Simulation summary

When Cd2SnSe2Te (#156) (at 3 GPa) is calculated with DFT (PBE), the volume is 25.2 Å³/atom. When GeCSi6 (Pm) is calculated with GFN1-xTB (tight binding), the volume is 19.2 Å³/atom. When MnZn (Pm-3m) is calculated with DFT (PBE) (remark: not the ground state), the largest spin moment on one atom is 2.950 μB. In the lab, Mn0.50Zn0.50 (alloy, β1, CsCl type, Pm-3m) shows an ordered moment of 3.4 μB (for Mn, canted, total Mn moment, neutron diffraction). When TaNbCN (P4/mmm) (-1.2% biaxial strain in the (100) plane) is calculated with WC, the density of states within about 0.2 eV of the Fermi level is 0.403 states/eV per atom and the mean Fermi velocity is 8.456 10⁵ m/s. When SnZnO2 (#129) is calculated with rev-vdW-DF2, the formation energy is -1.30 eV/atom. When tantalum(IV) oxide (TaO2) (#194) is calculated with DFT-LDA, the density of states within about 0.2 eV of the Fermi level is 0.897 states/eV per atom. We ran DFT (PBE) on ordered Ga0.75Al0.25As (#115) and found that its volume is 23.7 Å³/atom. We ran rSCAN on Ge3Br2I4 (#164) (+1% biaxial strain in the (0001) plane) and found that its theoretical band gap is 1.40 eV.